Simulation summary

## La$_3$Sr$_2$B$_{24}$H$_4$ (I4/mmm, tetragonal)
r²SCAN results
bulk modulus: 120 GPa

## VLi$_2$O$_3$ (Cc, monoclinic)
r²SCAN+U results
bulk modulus: 111 GPa

## MoSr$_3$O$_6$ (P1, triclinic)
r²SCAN results
bulk modulus: 101 GPa

## TiAg$_2$O$_3$ (P6$_3$/mcm, hexagonal)
r²SCAN+U results
bulk modulus: 115 GPa

## SnGeO$_4$ (P2$_1$/c, monoclinic)
r²SCAN results
bulk modulus: 222 GPa

## VLiN$_2$ (I-42d, tetragonal)
r²SCAN results
bulk modulus: 92 GPa

## Pt2HfS6 (P3m1)
r²SCAN+rVV10 results
bulk modulus: 46 GPa

## CoScBC (P4/nmm, tetragonal)
GGA-PBEsol results
bulk modulus: 193 GPa

## CuNb3O8 (P-1)
r²SCAN results
bulk modulus: 154 GPa

## ZnMgF$_4$ (Cmmm, orthorhombic)
r²SCAN results
bulk modulus: 111 GPa

## Sc$_3$Ge$_2$Se$_3$ (I4/mmm, tetragonal)
r²SCAN results
bulk modulus: 82 GPa

## wurtzite LiF
r²SCAN results
bulk modulus: 58 GPa
experiment: LiF (Fm-3m): bulk modulus 69.8 GPa (298 K, adiabatic)

## La$_2$Si$_2$O$_7$ (Pnma, orthorhombic)
r²SCAN results
bulk modulus: 105 GPa

## AgCuZnGaS4 (I-4)
r²SCAN+rVV10 results
bulk modulus: 80 GPa

## GaFe$_3$Mn (P2$_1$/m, monoclinic)
r²SCAN results
bulk modulus: 132 GPa

## Mg$_6$SeS$_5$ (C2/m, monoclinic)
r²SCAN results
bulk modulus: 77 GPa

## Zr$_4$Lu$_2$O$_{11}$ (Cm, monoclinic)
r²SCAN results
bulk modulus: 210 GPa

## Ga$_4$Au$_3$Cs (P4/mmm, tetragonal)
r²SCAN+rVV10 results
bulk modulus: 28 GPa

## ThSiO$_4$ (I4$_1$/amd, tetragonal)
r²SCAN results
bulk modulus: 177 GPa

## TaAu$_3$Se$_4$ (P-43m, cubic)
r²SCAN+rVV10 results
bulk modulus: 35 GPa

## BiMgBaH (P4/nmm, tetragonal)
r²SCAN results
bulk modulus: 31 GPa

## Hf$_3$SrC$_2$N$_2$ (R-3m, rhombohedral)
r²SCAN results
bulk modulus: 202 GPa

## GaBeAsTe (Pmn2$_1$, orthorhombic)
r²SCAN+rVV10 results
bulk modulus: 39 GPa

## Ta$_2$EuO$_6$ (Pnma, orthorhombic)
r²SCAN results
bulk modulus: 145 GPa

## HfTi3NbN5 (R3m)
r²SCAN results
bulk modulus: 290 GPa

## LuHf3Pt4Sn4 (P-43m)
r²SCAN results
bulk modulus: 141 GPa

## TiCu3Au (Cm)
LDA results
bulk modulus: 185 GPa

## NiHfGe (F-43m, cubic)
r²SCAN results
bulk modulus: 157 GPa

## KGeSb (Pnma, orthorhombic)
r²SCAN+rVV10 results
bulk modulus: 14 GPa

## CaHg3BrF (P4/nmm)
r²SCAN results
bulk modulus: 18 GPa

## ScMg$_2$O$_3$ (P-3m1, trigonal)
r²SCAN results
bulk modulus: 170 GPa

## Mg$_2$OSe (Pmmn, orthorhombic)
r²SCAN results
bulk modulus: 90 GPa